Computed values

Crystal; Case; Functional; Remark; Negative of the energy of occupied level 7 relative to vacuum, counted from the highest, degenerate levels grouped [eV]; Negative of the energy of occupied level 8 relative to vacuum, counted from the highest, degenerate levels grouped [eV]; Negative of the energy of occupied level 9 relative to vacuum, counted from the highest, degenerate levels grouped [eV]; Negative of the energy of occupied level 10 relative to vacuum, counted from the highest, degenerate levels grouped [eV]; Negative of the energy of occupied level 11 relative to vacuum, counted from the highest, degenerate levels grouped [eV]; Negative of the energy of occupied level 12 relative to vacuum, counted from the highest, degenerate levels grouped [eV]
gaseous OsBr3; name: osmium tribromide; G0W0@ωB97X-D3(BJ)//ωB97X-D3(BJ); not checked against measurements; 11.0; 11.4; 11.6; 11.7; 11.9; 12.2